First-principles data

Calculations on Cu<sub>2</sub>Sn [Fd-3m] with DFT (r2SCAN) yield a plasma frequency ω<sub>p</sub> of 7.32 eV, a √⟨v_F²⟩ of 10.2 ×10⁵ m/s and a ρ<sub>0</sub> × λ of 9.99 ×10⁻¹⁶ Ω m². Calculations on DyGaO3 [Pnma] with DFT (r2SCAN) yield a B/G ratio of 2.14, a longitudinal sound velocity of 6.24 km/s, a S-wave velocity V<sub>S</sub> of 3.35 km/s, an average sound speed v<sub>avg</sub> of 3.74 km/s, a Debye temperature of 502 K and a theoretical minimum κ<sub>L</sub> of 1.5 W/m-K. With r2SCAN+rVV10, we obtain for TaVTe3 [C2/m] a number of electrons in occupied 5p states per Te atom of 4.2 and a centre of gravity of the occupied Te 5p states with respect to the Fermi energy of -3.33 eV. With DFT (r2SCAN), we obtain for Sr<sub>2</sub>Mg(BO<sub>3</sub>)<sub>2</sub> [C2/m] an average QTAIM atomic volume of Sr of 15.7 Å³, an average QTAIM atomic volume of Mg of 4.6 Å³, an average QTAIM atomic volume of B of 1.5 Å³ and an average QTAIM atomic volume of O of 14.2 Å³. With DFT (r2SCAN), we obtain for Ag14ZnGe [Amm2] a product of resistivity and electron mean free path along the least favourable axis of 14.9 ×10⁻¹⁶ Ω m². With r2SCAN+rVV10, we obtain for C<sub>17</sub>H<sub>17</sub>NO<sub>4</sub>Zn [C2] an average QTAIM atomic volume of N of 9.9 Å³, an average QTAIM atomic volume of H of 6.6 Å³, an average QTAIM atomic volume of Zn of 9.7 Å³, an average QTAIM atomic volume of C of 10.3 Å³ and an average QTAIM atomic volume of O of 16.6 Å³. With DFT (r2SCAN), we obtain for PdPtGe<sub>2</sub> [P2<sub>1</sub>/m] a 44 component of the elastic stiffness tensor in Voigt notation of 66.9 GPa, a 55 component of the elastic stiffness tensor in Voigt notation of 85.3 GPa, a 66 component of the elastic stiffness tensor in Voigt notation of 68.5 GPa, a 15 component of the elastic stiffness tensor in Voigt notation of 1.3 GPa, a 25 component of the elastic stiffness tensor in Voigt notation of 4.5 GPa and a 35 component of the elastic stiffness tensor in Voigt notation of 2.0 GPa. Calculations on La5Si3 [P63/mcm] with DFT (r2SCAN) yield a minimum lanthanum–silicon bond distance d<sub>min</sub> of 3.08 Å. With DFT (r2SCAN), we obtain for NbMnGe [P-62m] a fractional change in magnetic moment per fractional change in volume of 1.04 and a bulk modulus −V(∂P/∂V) of 152 GPa. With DFT (r2SCAN), we obtain for Ca<sub>2</sub>Al<sub>5</sub> [C2/m] an average QTAIM atomic volume of Ca of 14.9 Å³ and an average QTAIM atomic volume of Al of 24.3 Å³. Calculations on Y<sub>3</sub>Mg<sub>3</sub>Ag<sub>2</sub>Zn [P-62m] with DFT (r2SCAN) yield an E<sub>form</sub> of -0.3 eV per atom. With r2SCAN+rVV10, we obtain for Na3GaAs2 [Ibam] a 44 component of the elastic stiffness tensor in Voigt notation of 11.9 GPa, a 55 component of the elastic stiffness tensor in Voigt notation of 21.4 GPa and a 66 component of the elastic stiffness tensor in Voigt notation of 21.2 GPa. Calculations on RbBi2Cl7 [Cmmm] with r2SCAN+rVV10 yield a m<sub>e</sub>*[001] of 0.10 m_0, a m<sub>e</sub>*[100] of 1.3 m_0 and an electron mass parallel to the b-axis of 1.8 m_0. With DFT (r2SCAN), we obtain for Lu(SeO<sub>3</sub>)Cl [Pnma] a modulus of rigidity of 25.2 GPa, a Young's modulus E of 64.2 GPa, a ν of 0.28, a mass per unit volume of 5.26 g/cm^3, a bulk modulus −V(∂P/∂V) of 38.4 GPa and an elastic anisotropy index Aᵁ of 4.6. Calculations on MgMn<sub>5</sub>Ti(PO<sub>4</sub>)<sub>6</sub> [P1] with r2SCAN+U yield an average volume per atom of 12 Å³ per atom. Calculations on Zr<sub>3</sub>PdAl<sub>3</sub>Ge<sub>2</sub> [P-62m] with DFT (r2SCAN) yield a 11 component of the elastic stiffness tensor in Voigt notation of 164 GPa, a 12 component of the elastic stiffness tensor in Voigt notation of 114 GPa, a 13 component of the elastic stiffness tensor in Voigt notation of 104 GPa, a 33 component of the elastic stiffness tensor in Voigt notation of 210 GPa and a 44 component of the elastic stiffness tensor in Voigt notation of 86.6 GPa.